[RPBE//r²SCAN+rVV10] clean Si(001)-2×1 with its outermost two layers replaced by Ge, neutral Te atom on Si's site, 2.36 nm² cell (remark: r2SCAN+rVV10 missed its lab check; its electronic state is in doubt; may include the trapping of the dopant's carrier): segregation energy from layer 9 to layer 4 (between dimer rows), negative if favorable = -0.60 eV